First-principles data

Task: estimate the r2SCAN meta-GGA result for LaAuZn2Ge (I4mm).
Answer: quadrupole coupling size (Au) 106 MHz, highest NQR line (Au) 52.8 MHz and field gradient Vzz (Zn) 2.77 ×10²¹ V/m²

Q: What does r2SCAN meta-GGA give for intermetallic MgAu$_{4}$ (I4/m, tetragonal)?
A: The quadrupole coupling size (Au) is 73.1 MHz and the highest NQR line (Au) is 41.3 MHz.

Task: estimate the r2SCAN meta-GGA result for CsOsO4 (I41/a).
Answer: quadrupole coupling size (Os) 266 MHz and highest NQR line (Os) 133 MHz

Task: estimate the r2SCAN meta-GGA result for Ca$_{2}$CoRh$_{2}$Ir$_{2}$B$_{4}$ (Fmmm, orthorhombic).
Answer: quadrupole coupling size (Ir) 627 MHz and highest NQR line (Ir) 322 MHz

Q: What does r2SCAN meta-GGA give for Na$_{3}$AuS$_{2}$ (sodium gold sulfide) (R$\bar{3}$c, rhombohedral)?
A: The quadrupole coupling size (Au) is 810 MHz and the highest NQR line (Au) is 405 MHz.

Q: What does r2SCAN meta-GGA give for intermetallic Th$_{2}$CuAuAl$_{6}$ (P4mm, tetragonal)?
A: The quadrupole coupling size (Au) is 86.1 MHz and the highest NQR line (Au) is 43.1 MHz.

Task: estimate the r2SCAN meta-GGA result for intermetallic CaIrGa$_{2}$Al$_{2}$ (Pmma, orthorhombic).
Answer: quadrupole coupling size (Ir) 24.2 MHz and highest NQR line (Ir) 13.9 MHz

Task: estimate the r2SCAN meta-GGA result for ZrAuZn3 (P21/m).
Answer: quadrupole coupling size (Au) 96.8 MHz and highest NQR line (Au) 48.6 MHz

Q: What does r2SCAN meta-GGA give for intermetallic Cs$_{4}$Au$_{3}$ (I$\bar{4}$3d, cubic)?
A: The quadrupole coupling size (Au) is 10.2 MHz and the highest NQR line (Au) is 5.09 MHz.

Q: What does r²SCAN+rVV10 give for MgAu$_{2}$F$_{8}$ (magnesium gold fluoride) (C2/m, monoclinic)?
A: The quadrupole coupling size (Au) is 400 MHz and the highest NQR line (Au) is 200 MHz.

Q: What does r²SCAN+rVV10 give for Ca2AuSb (P4/mmm)?
A: The quadrupole coupling size (Au) is 164 MHz and the highest NQR line (Au) is 82.1 MHz.

Task: estimate the r2SCAN meta-GGA result for intermetallic Zr$_{2}$CoIr (Amm2, orthorhombic).
Answer: quadrupole coupling size (Ir) 469 MHz and highest NQR line (Ir) 242 MHz

Task: estimate the r2SCAN meta-GGA result for CoIrGe (cobalt iridium germanide) (Pnma, orthorhombic).
Answer: quadrupole coupling size (Ir) 149 MHz and highest NQR line (Ir) 74.8 MHz

Task: estimate the r2SCAN meta-GGA result for intermetallic Y$_{3}$Mg$_{3}$Pd$_{2}$Au (P$\bar{6}$2m, hexagonal).
Answer: quadrupole coupling size (Au) 90.0 MHz and highest NQR line (Au) 45.0 MHz

Task: estimate the r2SCAN meta-GGA result for intermetallic NiAuZn$_{2}$ (I4/mmm, tetragonal).
Answer: quadrupole coupling size (Au) 149 MHz and highest NQR line (Au) 74.3 MHz

Task: estimate the r2SCAN meta-GGA result for intermetallic HfIrPdGa (I$\bar{4}$m2, tetragonal).
Answer: quadrupole coupling size (Ir) 251 MHz, highest NQR line (Ir) 125 MHz, field gradient Vzz (Pd) -0.49 ×10²¹ V/m², quadrupole coupling size (Pd) 7.81 MHz and highest NQR line (Pd) 2.34 MHz

Q: What does r2SCAN meta-GGA give for intermetallic BaAuInSn$_{2}$ (Imm2, orthorhombic)?
A: The quadrupole coupling size (Au) is 37.4 MHz and the highest NQR line (Au) is 20.8 MHz.

Task: estimate the r2SCAN meta-GGA result for Hf2AuC (P63/mmc).
Answer: quadrupole coupling size (Au) 570 MHz, highest NQR line (Au) 285 MHz and field gradient Vzz (C) 0.05 ×10²¹ V/m²

Task: estimate the r2SCAN meta-GGA result for YbIr$_{3}$B$_{2}$ (ytterbium iridium boride) (P6/mmm, hexagonal).
Answer: quadrupole coupling size (B) 0.132 MHz and highest NQR line (B) 0.066 MHz

Task: estimate the r²SCAN+rVV10 result for KAuThTe$_{3}$ (potassium gold thorium telluride) (Cmcm, orthorhombic).
Answer: quadrupole coupling size (Au) 59.7 MHz and highest NQR line (Au) 30.3 MHz

Task: estimate the r2SCAN meta-GGA result for NaMg$_{4}$Os$_{2}$H$_{13}$ (sodium magnesium osmium hydride) (P6$_{3}$/mmc, hexagonal).
Answer: quadrupole coupling size (Os) 34.7 MHz and highest NQR line (Os) 17.4 MHz

Q: What does r2SCAN meta-GGA give for NaHgRhF$_{6}$ (sodium mercury rhodium fluoride) (P$\bar{3}$1c, trigonal)?
A: The quadrupole coupling size (Hg) is 41.8 MHz and the highest NQR line (Hg) is 20.9 MHz.

Q: What does r2SCAN meta-GGA give for intermetallic TaNb$_{2}$Au (P4mm, tetragonal)?
A: The quadrupole coupling size (Au) is 250 MHz and the highest NQR line (Au) is 125 MHz.

Q: What does r2SCAN meta-GGA give for intermetallic CrAu$_{4}$ (I4/m, tetragonal)?
A: The quadrupole coupling size (Au) is 37.6 MHz and the highest NQR line (Au) is 20.5 MHz.

Task: estimate the r²SCAN+rVV10 result for CaIrF6 (C2/m).
Answer: quadrupole coupling size (Ir) 796 MHz and highest NQR line (Ir) 404 MHz

Task: estimate the r²SCAN+rVV10 result for CsOsCl$_{6}$ (cesium osmium chloride) (R$\bar{3}$m, rhombohedral).
Answer: quadrupole coupling size (Os) 24.1 MHz and highest NQR line (Os) 12.1 MHz

Task: estimate the r2SCAN meta-GGA result for CaIr$_{3}$Ge$_{2}$ (calcium iridium germanide) (P6/mmm, hexagonal).
Answer: quadrupole coupling size (Ir) 234 MHz and highest NQR line (Ir) 117 MHz

Task: estimate the r2SCAN meta-GGA result for intermetallic LaIr$_{2}$Ga$_{3}$ (Cmcm, orthorhombic).
Answer: quadrupole coupling size (Ir) 318 MHz and highest NQR line (Ir) 167 MHz

Task: estimate the r2SCAN meta-GGA result for Ca$_{2}$Ir$_{3}$O$_{9}$ (calcium iridium oxide) (Im$\bar{3}$, cubic).
Answer: quadrupole coupling size (Ir) 271 MHz and highest NQR line (Ir) 138 MHz

Task: estimate the r2SCAN meta-GGA result for Rb$_{2}$OsO$_{2}$F$_{4}$ (C2/m, monoclinic).
Answer: quadrupole coupling size (Os) 1030 MHz and highest NQR line (Os) 515 MHz

Q: What does r2SCAN meta-GGA give for intermetallic ZrRuRhPt (Pmmm, orthorhombic)?
A: The quadrupole coupling size (Ru) is 32.0 MHz, the highest NQR line (Ru) is 8.85 MHz, the field gradient Vzz (Pt) is -8.23 ×10²¹ V/m² and the field gradient's asymmetry (Pt) is 0.30.

Task: estimate the r2SCAN meta-GGA result for NaAu(NO$_{3}$)$_{4}$ (P2$_{1}$/c, monoclinic).
Answer: quadrupole coupling size (Au) 107 MHz and highest NQR line (Au) 54.8 MHz